Simulation summary

According to r2SCAN, SrPtH4 in Immm has a ΔE_f of -0.6 eV per atom.

At the DD-RSH-CAM level, Ca substituting for Y in beta-Y2Si2O7 in C2/m (1 in 6) shows a calculated largest spacing between adjacent energy levels near the Fermi level of 5.812 eV, a calculated occupied-unoccupied gap of 1.659 eV, a total magnetic moment per cell of 1 μB and a maximum site-projected spin moment of 0.370 μB.

At the revTPSS level, ordered PtS1.5Te0.5 in Pm shows a D(E) averaged from about 0.4 eV below to about 0.4 eV above E_F of 0.191 states/eV per atom.

According to HSE06, Ba5Sb2O2 in C2/m has a density of 5.189 g/cm3, an average nearest-neighbour interatomic distance of 2.744 angstrom, a cell length a of 14.33 angstrom, a length of lattice vector b of 5.596 angstrom, a c-axis length of 8.029 angstrom and a ∠(a, c) of the conventional cell of 107.0 degrees.

According to HSE06, a neutral Ga vacancy (site 1 of 7) in Ga7AlN5P3 in Pm (32-atom cell) (remark: doubtful: the moment doesn't fit the electron count, so bands are partly filled on this k-mesh) has a calculated occupied-unoccupied gap of 0.000 eV, a total magnetic moment per cell of 0.750 μB and a maximum site-projected spin moment of 0.404 μB.

According to HSE12s, the FrMnBr3 (10-10) surface in P63/mmc (19.8 Å thick film) (remark: not the ground state) has a net spin moment of 1.0 μB/atom.

At the rVV10 level, Ga6Te4SeS in Cm shows an electron effective mass m* of 0.18 mₑ.

According to PBEsol, an Al atom occupying a Fe lattice site (Al_Fe) (next to 2 Co, 4 Fe, 2 Ni and 4 Pt) in Fe6Co3Pt4Ni3 in Cmmm (sublattice concentration 1/12) has a substitutional energy of -1.4 eV.

At the PET-OMat-S (machine-learned potential) level, Ti3Fe2Ga in P4/mmm shows a volume per atom of 14 Å^3/atom.

According to PBEsol, a neutral N vacancy (V_N) (site 1 of 2) in YHf2N3 in Immm (pure-element reservoirs, 30-atom supercell) has a formation enthalpy of 3.6 eV.

According to r2SCAN, an As atom occupying a Te lattice site (As_Te) (site 2 of 2) in Ge7S2Se3Te2 in Cm (sublattice concentration 1/6) has a substitutional energy of 0.3 eV.

At the PBEsol level, K3GaH6 in Fm-3m shows a ΔE_f of -0.1 eV per atom.